DFT results

amorphous InGaZnO4 of low density (5.24 g/cm³), Ga atom (with a share of the trapped electrons; neighbours O at 1.85, 1.85 and 1.87 Å; nearest metal Zn at 2.55 Å; 1.63 Å from the defect) at an O vacancy (charge 0; the missing O was bonded to 1 Ga and 2 Zn; nearest metals Zn at 1.4 Å, Zn at 1.6 Å, Ga at 1.6 Å, Zn at 3.5 Å and Ga at 3.6 Å) by DFT-r2SCAN (remark: such values missed their lab check; a learned potential made the glass) -> gallium-71 quadrupolar coupling C_Q 9.9 MHz, η (EFG) 0.34